Simulation summary

GaLaCaSi (Amm2, No. 38), neutral helium in an interstitial position, 28 atoms per supercell
functional: r²SCAN
density of states within about 0.4 eV of the Fermi level: 0.437 states/eV per atom

K2NiF4-type Ca2SiO4(100) surface, 3.6 Å thick film
functional: HSE06
theoretical band gap: 4.10 eV